Calculated properties

Q: What does r2SCAN meta-GGA give for S substituting for Co at the Σ9 (221)[1-10] symmetric tilt grain boundary in fluorite CoSi2 (substituting on the most compressed Co site, one solute atom per 1.27 nm²) (remark: not checked against measurements)?
A: The segregation energy from a substitutional site in bulk CoSi2 (negative if bound) is 0.45 eV.